β-OsP4; r2SCAN+rVV10; calculated density 6.70 g/cm³; energy above the convex hull of competing phases -37 meV/atom; atomization energy per atom 5.03 eV atom⁻¹; vs measured: density 6.73 g/cm³ (h (triclinic), 298 K, X-ray density)
infinite-layer CuCaO2; r2SCAN; magnetic moment 0.00 Bohr magnetons per atom
MnRhSi [Pnma]; r2SCAN; calculated density 7.40 g/cm³; energy above the convex hull of competing phases -86 meV/atom; atomization energy per atom 5.17 eV atom⁻¹; N(E_F) 0.26 per eV per atom
tetragonal TiBa2TeO6 [#99]; HSE06; ΔE_f -2.48 eV atom⁻¹
tetragonal Al2Au2Eu [#129]; r2SCAN; calculated E_gap 0.00 eV
hexagonal AgY3SiS7 [#173]; HSE06; magnetic moment 0.00 Bohr magnetons per atom
orthorhombic Ru5Zn2Se10S2 [#29]; r2SCAN; ΔE_f -0.58 eV atom⁻¹
YCu2As2 [P-3m1]; r2SCAN; ΔE_f -0.72 eV atom⁻¹
tetragonal Mn2HoSi2 [#139]; r2SCAN (remark: 4f moments left out); magnetic moment 0.00 Bohr magnetons per atom; vs measured: saturation moment per atom 1.33 μB (ThCr2Si2 type, powder, 4.2 K, at 20 kOe, Faraday method)
Lu3InSe6 [C2/m]; r2SCAN+rVV10; calculated density 7.69 g/cm³; atomization energy per atom 4.95 eV atom⁻¹
cubic PdNb6Sb [#200]; r2SCAN; cell volume per atom 17.9 A^3/atom
Rb2NaOsO6 [Imm2]; r2SCAN; largest site-resolved magnetic moment 0.50 μ_B; magnetic polarization J 0.00 T; energy advantage of parallel spin alignment over the best alternative arrangement -1 meV per magnetic atom